Computed values

At the DFT-HSE06 level, oxygen vacancy (V_O) in amorphous indium tungsten zinc oxide with In:W:Zn = 3:1:2 (mean over 3 sites with 2 In + 2 Zn around the O site) (remark: a learned potential made the glass; not checked against measurements) shows a lowest single-hop barrier (charge +2, the vacancy moves) of 0.96 eV. According to r2SCAN with semicore states, an O atom (bonded to 4 In at 2.10 to 2.26 Å) in amorphous In$_{2}$O$_{3}$ (defect-free, quenched sample 5) (remark: such values missed their lab check; a learned potential made the glass) has a quadrupole coupling C_Q of ¹⁷O of -1.20 MHz. According to DFT-HSE06, S on O's site in β-Ga2O3 [C2/m] (on the O site with 3 Ga neighbours at a mean 1.91 Å, net spin 0 μB at charge +4 and 1 μB at charge +3, in a metastable form at charge +4) (remark: it has rearranged away from the named sites; the same atoms are lower as another defect; a lower electronic state was found; one charge is never the lowest (negative U); one vibration describes it poorly; such values missed their lab check) has a Huang Rhys factor (charge +4, from the geometry of charge +3) of 45, an effective phonon energy (charge +4, along the +4/+3 configuration coordinate) of 67 meV and an effective phonon energy (charge +3, along the +4/+3 configuration coordinate) of 29 meV. According to ωB97X-D3(BJ), gaseous triplet PtO(PF3)3 (remark: a species has a lower, rearranged form; a species is a high-lying triplet, not what would really form) has a dipole moment of 2.17 D. At the DFT-HSE06 level, a V_O centre in the near-interface region of the SiO$_{2}$/4H-SiC(1$\bar{1}$00) system (4.4 Å into the amorphous SiO2 from interface 1, at a site bonded to 2 Si) (remark: one site in one model; shallow levels aren't counted) shows a stable charge with the Fermi level at the VBM of 4H-SiC of 2 e and a stable charge with the Fermi level at the CBM of 4H-SiC of 0.00 e. At the ωB97M-V/C-PCM//B3LYP-D4 level, the aqueous cleavage of the Si-B bond of Si(OH)3-BH3⁻ (a cluster model of boron-doped silicon) by F⁻ (3 further explicit waters, etchant at 1 mol/L, an alternative to the lowest path found, direct path with no adduct) (remark: this method missed its lab check; continuum solvation is poor at so high a charge) shows a Gibbs energy barrier at 25 °C (largest rise from the reactants or any minimum reached first) of 153.9 kJ/mol. At the r2SCAN+rVV10 level, the reaction Si-N + H2 → Si-H + H-N of one molecule with one Si-N bond in amorphous Si4O5N2 (at one 1.74 Å bond picked as typical, with the attacked Si bonded to 2 O and 2 N, and the leaving N to 3 Si at angles of 115° and 126° to the bond, at the transition state) (remark: a learned potential made the glass; the highest of 3 saddles) shows a distance from the attacked Si to the leaving N of 1.91 Å, a distance from the attacked Si to the molecule's attacking H of 1.77 Å, a distance from the molecule's attacking H to the transferred H of 2.05 Å and a distance from the leaving N to the transferred H of 1.03 Å. At the HSE06 on r2SCAN geometries level, F-43m AlAs containing 6.8×10²⁰ cm⁻³ of O_As defects (3.12% of As sites) (periodic array of neutral dopants, at the undoped r2SCAN lattice, site symmetry 3m, no spin-orbit coupling) (remark: not checked against measurements) shows a calculated band gap of the undoped host of 2.086 eV. According to harmonic transition-state theory on r2SCAN+rVV10//rev-vdW-DF2, the Mo(CH$_{2}$CHCH$_{2}$)(CO)$_{2}$* fragmentation step giving Mo(CH$_{2}$CHCH$_{2}$)(CO)* + CO* on an Mo(111) slab (remark: the same calculation in rev-vdW-DF2 missed its lab check on barriers) has a log10 of the forward rate constant in s⁻¹ (200 °C) of 12.1, a log10 of the forward rate constant in s⁻¹ (300 °C) of 12.3 and a log10 of the forward rate constant in s⁻¹ (400 °C) of 12.4. According to DD-PBE0, fluorine substituting for oxygen in amorphous InGaZnO$_{4}$ with a low density of 4.75 g/cm³ (at an O site originally bonded to Ga at 1.88 Å, Zn at 2.01 Å, In at 2.26 Å, In at 2.45 Å) (remark: a learned potential made the glass; not checked against measurements; one site in one model; one of its charges may have a lower form; includes a lasting rearrangement of the glass) has a transition level below conduction band (+1/-1) of 0.35 eV. According to rev-vdW-DF2, the band of the bend of OH bonded to Si (mixed with the Si-O stretch of OH bonded to Si; motion of the slab's own bonds; the lower in wavenumber of 2 such; 4 modes per cell) at the reacting site after the step O-H* + HfCp2Cl2 → O-Hf(C5H5)2Cl* + HCl on (101)-oriented alpha-cristobalite SiO$_{2}$ with 4.9 Q3 Si-OH surface sites per nm² (1.6 nm² cell) (remark: not checked against measurements; the product may have lower forms) has an infrared intensity (per cell, field normal to the surface) of 57 km/mol. At the ωB97X-D3(BJ) level, gas-phase abstraction from Ta(CH$_{3}$O)$_{5}$ by OH to form Ta(CH$_{3}$O)$_{4}$(HCHO) and H$_{2}$O shows a C-H distance (reacting bond in the first reactant) of 1.10 Å, a C-H Mayer bond order (reacting bond in the first reactant) of 0.96, a Hirshfeld charge on the Ta in the first reactant of 0.87 e and a Hirshfeld charge on the C at the reaction site in the first reactant of -0.03 e.